First-principles data

| Formula | Symmetry | Case | Theory | Remark | Defect formation enthalpy ΔH$_{f}$ [eV] |
|---|---|---|---|---|---|
| LaPt$_{2}$Zn$_{4}$ | P4$_{2}$/mnm | neutral Pt antisite on the Zn site ($\mathrm{Pt_{Zn}}$), 28-atom supercell, referenced to the pure elements | r²SCAN | - | -0.52 |
| Ba$_{8}$ZnGa$_{2}$ | P-1 | neutral vacant Ga site ($\mathrm{Va_{Ga}}$), 33-atom supercell, referenced to the pure elements | PBEsol | - | 1.29 |
| Sc$_{4}$AuGa$_{3}$ | Pmm2 | neutral Ga antisite on the Sc site ($\mathrm{Ga_{Sc}}$) (next to 2 Au and 5 Ga), 32-atom supercell, referenced to the pure elements | PBEsol | - | 1.29 |
| CdZnTe$_{2}$ | P-4m2 | neutral O in an interstitial position ($\mathrm{O_{i}}$), 32-atom supercell, referenced to the pure elements | LDA | doubtful: it includes the strain energy of another functional's geometry | -1.06 |
| Sc2In3Ga3N8 | Cm | neutral N vacancy (site 8 of 8), 32-atom cell, from the pure elements | optB88-vdW | doubtful: it includes the strain energy of another functional's geometry | 2.81 |
| PtPd$_{2}$Cu$_{9}$ | P4/mmm | neutral vacant Cu site ($\mathrm{Va_{Cu}}$) (site 3 of 4), 48-atom supercell, referenced to the pure elements | PBEsol | - | 1.44 |
| Na$_{4}$Ag$_{2}$PSb | Amm2 | neutral vacant Sb site ($\mathrm{Va_{Sb}}$), 32-atom supercell, referenced to the pure elements | r2SCAN+SOC | doubtful: it includes the strain energy of another functional's geometry | 2.85 |
| FeCo$_{2}$Pt | P4mm | neutral vacant Co site ($\mathrm{Va_{Co}}$) (next to 8 Co and 4 Fe), 32-atom supercell, referenced to the pure elements | SevenNet-l3i5 (machine-learned potential) | - | 1.56 |
| Ti$_{4}$GeSb$_{7}$ | Pm | neutral vacant Sb site ($\mathrm{Va_{Sb}}$) (site 3 of 7), 24-atom supercell, referenced to the pure elements | MACE-MPA-0 (machine-learned potential) | - | 1.77 |
| Hf2TaNb3C6 | P-3m1 | neutral C vacancy (next to 3 Hf and 3 Nb), 48-atom cell, from the pure elements | PBEsol | doubtful | 0.85 |
| BaZn$_{3}$Ga$_{4}$ | P4/mmm | neutral vacant Ba site ($\mathrm{Va_{Ba}}$), 32-atom supercell, referenced to the pure elements | r²SCAN | - | 3.46 |
| ScPt5P | P4/mmm | neutral Sc-on-Pt antisite (11-fold site), 28-atom cell, from the pure elements | rev-vdW-DF2 | doubtful: it includes the strain energy of another functional's geometry | -0.59 |
| YCuMnGe$_{2}$ | I-4m2 | neutral vacant Ge site ($\mathrm{Va_{Ge}}$), 25-atom supercell, referenced to the pure elements | r²SCAN | - | 1.61 |
| Cd$_{5}$HgSe$_{4}$Te$_{2}$ | P3m1 | neutral vacant Te site ($\mathrm{Va_{Te}}$) (next to 4 Cd), 36-atom supercell, referenced to the pure elements | HSE06 | doubtful: it includes the strain energy of another functional's geometry | 2.63 |
| Li$_{2}$RhGa | F-43m | neutral Rh antisite on the Ga site ($\mathrm{Rh_{Ga}}$), 32-atom supercell, referenced to the pure elements | HSE06 | doubtful: it includes the strain energy of another functional's geometry | 1.85 |
| Ta$_{3}$Nb$_{5}$P$_{8}$ | Amm2 | neutral vacant Ta site ($\mathrm{Va_{Ta}}$) (site 1 of 2), 32-atom supercell, referenced to the pure elements | WC | doubtful: it includes the strain energy of another functional's geometry | 4.57 |